{"formula": "gaseous ScH3⁻", "case": "doublet, anion of: scandium trihydride", "xc": "ωB97X-D3(BJ)", "harmonic wavenumber (mode 1 of 6 in ascending order) [cm-1]": 175, "harmonic wavenumber (mode 2 of 6 in ascending order) [cm-1]": 478, "harmonic wavenumber (mode 3 of 6 in ascending order) [cm-1]": 479, "harmonic wavenumber (mode 4 of 6 in ascending order) [cm-1]": 1204, "harmonic wavenumber (mode 5 of 6 in ascending order) [cm-1]": 1207, "harmonic wavenumber (mode 6 of 6 in ascending order) [cm-1]": 1267}
{"formula": "α-quartz SiO2", "sg": "P3221", "case": "P on Si's site next to a vacancy of Si, charge -3, C1 symmetry, local vibrational mode: the highest of 2 found about its light atoms, mainly a stretch of O-P", "xc": "PBEsol at r2SCAN's lattice", "remark": "its lab check passed, but had no case like this; further local modes may be missing", "harmonic wavenumber [cm-1]": 1316}
{"formula": "IGZO", "sg": "P2/m", "case": "interstitial fluorine, Ga and Zn ordered in rows, charge -1, Cs symmetry, local vibrational mode: the 3rd highest of 3, mostly of atoms other than the defect's F", "xc": "PBEsol at r2SCAN's lattice", "remark": "its lab check passed, but had no case like this; may lie within the host's longitudinal optical band", "harmonic wavenumber [cm-1]": 699}
{"formula": "AlN(10-10) fully covered with Al–NH2 and N–H groups (one adsorbate per top-layer Al or N)", "case": "band of the rock of NH2 bonded to Al (mixed with the rock of CH3 bonded to Si; one mode per cell) at the reacting site after the step N-H* + SiMe3(NMe2) → N-SiMe3* + HNMe2, in-plane cell area of 0.9 nm²", "xc": "rev-vdW-DF2", "remark": "the product may have lower forms", "harmonic wavenumber [cm-1]": 747}
{"formula": "(-111) facet of monoclinic HfO2 hydroxylated to 2.3 terminal and 2.3 bridging OH sites per nm²", "case": "band of the antisymmetric C-H stretch of CH3 bonded to C (2 modes per cell) at the reacting site after the step O-H* + ZnEt2 → O-ZnEt* + C2H6, in-plane cell area of 1.3 nm²", "xc": "r2SCAN+rVV10", "remark": "such values missed their lab check in r2SCAN+rVV10; the product may have lower forms", "harmonic wavenumber (intensity-weighted mean) [cm-1]": 3036, "anharmonic wavenumber (Morse estimate) [cm-1]": 2904, "harmonic wavenumber with D in place of H [cm-1]": 2246}
{"formula": "β-Si3N4(0001) with 6.0 NH2 and 6.0 NH per nm²", "case": "band of the rock of CH3 bonded to N (the 4th highest in wavenumber of 4 such; one mode per cell) at the reacting site after the step N-H* + SiMe2(NMe2)2 → N-SiMe2(NMe2)* + HNMe2, 1.5 nm² cell", "xc": "r2SCAN+rVV10", "remark": "such values missed their lab check in r2SCAN+rVV10; the product may have lower forms", "harmonic wavenumber [cm-1]": 1078, "harmonic wavenumber with D in place of H [cm-1]": 835}
{"formula": "otherwise H-covered Si(001)-2×1", "case": "band of the twist of SiH2 bonded to C and Cl (one mode per cell) at the reacting site after the step SiH2Cl2(g) → SiH2Cl* + Cl* (at the two atoms of one dimer (bare Si and bare C)), 2.4 nm² cell", "xc": "r2SCAN+rVV10", "remark": "the product may have lower forms", "harmonic wavenumber [cm-1]": 770, "harmonic wavenumber with D in place of H [cm-1]": 534}
{"formula": "4H-silicon carbide", "sg": "P63mc", "case": "complex formed by a phosphorus dopant on a silicon site and a carbon interstitial, 4H polytype, charge -1, C1 but nearly Cs symmetry, local vibrational mode: the highest of 3, an asymmetric C-C-P stretch", "xc": "DFT-r2SCAN", "harmonic wavenumber [cm-1]": 1407, "harmonic wavenumber (¹³C in place of ¹²C at the defect's C) [cm-1]": 1370, "harmonic wavenumber (¹³C in place of ¹²C at a C 1.45 Å from the defect's C) [cm-1]": 1392}
{"formula": "gaseous NiClBr⁺", "case": "quartet, cation of: bromochloronickel", "xc": "ωB97X-D3(BJ)", "remark": "a ground state's spin is unsure", "harmonic wavenumber (mode 1 of 4 in ascending order) [cm-1]": 27, "harmonic wavenumber (mode 2 of 4 in ascending order) [cm-1]": 62, "harmonic wavenumber (mode 3 of 4 in ascending order) [cm-1]": 186, "harmonic wavenumber (mode 4 of 4 in ascending order) [cm-1]": 508}
{"formula": "wurtzite gallium nitride", "sg": "P63mc", "case": "interstitial oxygen, charge 0, Cs symmetry, local vibrational mode: the highest of 3, mainly a stretch of N-O", "xc": "RPBE at r2SCAN's lattice", "harmonic wavenumber [cm-1]": 1005}
{"formula": "clean AlAs(110)", "case": "gain peak (mostly the rock of CH3 bonded to C) in the infrared difference spectrum (after less before, reacting groups only, field normal to the surface, 20 cm-1 line width) of the step AsH2C(CH3)3(g) → AsHC(CH3)3* + H* (at two bonded surface atoms (bare Al and bare As)), 1.4 nm² cell", "xc": "r2SCAN+rVV10", "remark": "the product may have lower forms", "harmonic wavenumber [cm-1]": 1174}
{"formula": "otherwise H-passivated (110) surface of Ge", "case": "band of the antisymmetric P-H stretch of PH2 bonded to Ge (one mode per cell) at the reacting site after the step PH3(g) → PH2* + H* (at two bonded surface atoms (bare Ge and bare Ge)), in-plane cell area of 1.4 nm²", "xc": "DFT-PBEsol", "remark": "the product may have lower forms", "harmonic wavenumber [cm-1]": 2272}